First-principles data

Within DFT-r2SCAN, TaSi in Pnma, No. 62 is found to have a mean atomic volume of 15.2 Å^3/atom.
AgInCuSn in Pm, No. 6 was studied in DFT (LDA), where its density of states N(E) averaged over approximately EF ± 0.2 eV equals 0.348 states/eV per atom.
TaBSi₂ in P3m1, No. 156 was studied in rSCAN, where its enthalpy of formation equals 0.10 eV atom⁻¹.
Within DFT-PBE, GeSi₂C₂Sn in P3m1, No. 156 (remark: doubtful: it includes the strain energy of another functional's geometry) is found to have an enthalpy of formation of 0.11 eV atom⁻¹.